Simulation summary

1. amorphous In-Ga-Zn-O (In:Ga:Zn = 2:1:3), Ga atom (bonded to 5 O at 1.86 to 2.33 Å), defect-free, quenched sample 1: r²SCAN with semicore states (remark: such values missed their lab check; a learned potential made the glass) gallium-71 quadrupolar coupling C_Q -18.3 MHz
2. surface reaction BCl_ads + H_ads → HCl_ads + B_ads on Ru(0001): RPBE//rev-vdW-DF2 (remark: only an estimate, as no saddle converged) energy barrier measured from the isolated adsorbed reactants 1.95 eV